Simulation summary

Calculations on a (010) thin film of Y₃Sc₂InN₆ (~7 Å thick ({110} of the parent tetragonal lattice), outermost Y replaced by Al) with PBE yield an average nearest-neighbor distance of 2.184 Å, a thickness t measured between outermost atomic centres of 4.556 Å and a nearest-neighbor distance between a substituted site and the rest of the film of 2.014 Å.

Calculations on a (100)-oriented surface of orthorhombic WMoN₂ [Imm2, No. 44] (film thickness 8.6 Å) with PBE yield an average nearest-neighbor distance of 2.126 Å, a geometric slab thickness excluding atomic radii of 7.061 Å and a min. internuclear distance of 2.082 Å.

Calculations on a (010)-oriented surface of orthorhombic HfTiGe₂ [Amm2, No. 38] (film thickness 5.8 Å) with PBE yield an average nearest-neighbor distance of 2.679 Å, a geometric slab thickness excluding atomic radii of 4.204 Å and a min. internuclear distance of 2.635 Å.

Calculations on a (110)-oriented surface of L10 NiPd (film thickness 11.5 Å) with PBE yield an average nearest-neighbor distance of 2.586 Å, a geometric slab thickness excluding atomic radii of 9.662 Å and a min. internuclear distance of 2.525 Å.

With PBEsol, we obtain for the (101) surface of PtGe4 [P4/nbm] (7.6 Å film) an average nearest-neighbor distance of 2.516 Å, a geometric slab thickness excluding atomic radii of 6.272 Å and a min. internuclear distance of 2.468 Å.

Calculations on a 2D form of 1T-VS₂ (4-layer) with r²SCAN+D3(BJ) yield an average nearest-neighbor distance of 2.335 Å, a thickness t measured between outermost atomic centres of 20.27 Å and an average layer-to-layer distance of 5.790 Å.

Calculations on a (110)-oriented surface of tetragonal TaNbRu₂ [P4/mmm, No. 123] (film thickness 4.3 Å) with PBE yield an average nearest-neighbor distance of 2.615 Å, a geometric slab thickness excluding atomic radii of 2.126 Å and a min. internuclear distance of 2.602 Å.

Calculations on a (110)-oriented surface of fcc Cu (film thickness 3.8 Å) with PBEsol yield an average nearest-neighbor distance of 2.432 Å, a geometric slab thickness excluding atomic radii of 2.399 Å and a min. internuclear distance of 2.399 Å.